| Compound | Space group | System | Method | Remark | Electronic density of states near the Fermi level (within about 0.4 eV) [states/eV per atom] |
|---|---|---|---|---|---|
| PdSn2 | Fm-3m | - | MS2 | doubtful | 0.367 |
| Ru2CuPtO8 | Immm | -1.5% biaxial strain in the (100) plane, other dimensions held | r2SCAN-L | - | 0.618 |